Crystal & Case & Functional & Remark & Result \\
\hline
V_O–2H complex near the a-HfO2/a-SiO2 interface in model 2 & distance from interface 1 into the amorphous HfO2: 1.0 Å & HSE06 & one site in one model; a metastable level; this method missed its lab check & thermodynamic transition level ε(+2/+1) relative to the valence band maximum of amorphous HfO2 4.71 eV; thermodynamic transition level ε(+1/0) relative to the valence band maximum of amorphous HfO2 1.76 eV \\
α-cristobalite SiO2(101) surface with 4.9 single silanol groups per nm² & band of the O-H stretch of OH bonded to Si (one mode per cell) at the reacting site before the step O-MoOCl3* + NH3 → O-MoOCl2(NH2)* + HCl (earlier: MoOCl4 binds at O-H and loses Cl as HCl), cell area 1.6 nm² & PBEsol & - & average length of the stretching bonds 0.973 angstrom \\
a Si vacancy near the interface of Si2N2O on Si(001) & 9.0 Å into the Si from interface 2, at a site bonded to 4 Si & HSE06 & one site in one model; the defect moves or rebonds away from this site & spin-only total magnetic moment of the supercell, charge state -2 0.00 μ_B; shortest distance between Si atoms on opposite sides of the vacancy, charge state -2 2.48 angstrom \\
As vacancy with added H near the Al2O3/Ga-terminated GaAs(001) interface & 1.7 Å into the GaAs from interface 1, its upper cation-terminated (001) face against Al2O3 & r²SCAN & one site in one model; one charge is only metastable; the glass itself may hold the carrier; the passivant doesn't stay bonded at the defect; includes a wider rearrangement of the stack; its depth differs with its charge; the same calculation in HSE06 missed its lab check & energy of the 0/-2 transition level relative to the valence-band edge of GaAs 1.23 eV \\